First-principles data

According to r2SCAN+D3(BJ), Sc₂InAlN₄(110) surface (P4mm) (6.7 Å film) has an ionization potential (IP) of 3.88 eV.

According to r2SCAN, Zr₃Ag (Pm3̄n) has a D(E) averaged from about 0.4 eV below to about 0.4 eV above E_F of 1.078 states/eV per atom.

According to r2SCAN, NiAsS (Pca2₁) has a calculated energy gap of 0.00 eV.

According to rVV10, the point defect Sb_Te in SnTe₂ (C2/m) (1 in 16) (remark: doubtful) has a substitutional energy of 0.23 eV.

According to r2SCAN, Zr₃ZnIn₂(110) surface (P4/mmm) (8.7 Å film) has a surface energy γ of 1.45 J/m2.

According to PBEsol, LaNi₄Au (P6̄m2) has a D(E) averaged from about 0.4 eV below to about 0.4 eV above E_F of 1.029 states/eV per atom, a spin polarization near E_F of -22.82 % and a maximum spin magnetic moment on a single atom of 0.251 Bohr magnetons.

At the SCAN+rVV10 level, BaCu₂AgIn (I4mm) (remark: doubtful: it includes the strain energy of another functional's geometry) shows an enthalpy of formation of -0.12 eV/atom.

At the PBEsol level, BiSO₃F (P2₁/m) shows an orientationally averaged effective hole mass (harmonic average) of 1.068 m_0.

According to r2SCAN+D3(BJ)-ATM, Rb₂SrSn₂Se₄(010) surface (C2/m) (8.4 Å film) has an ionization potential (IP) of 4.15 eV.

At the HSE06 level, the (10-11) surface of Ir2Pd3 (R-3m) (4.7 Å film) (remark: doubtful: it includes the strain energy of another functional's geometry) shows a surface energy γ of 2.03 J/m2.

According to r2SCAN, BaAg₂Al (R3̄m) has a D(E) averaged from about 0.2 eV below to about 0.2 eV above E_F of 0.517 states/eV per atom and an average electron speed at the Fermi level of 6.083 10⁵ m/s.

According to r2SCAN, the (001) surface of Ir4Rh3 (I4/mmm) (13.3 Å film) has a D(E) averaged from about 0.2 eV below to about 0.2 eV above E_F of 1.048 states/eV per atom.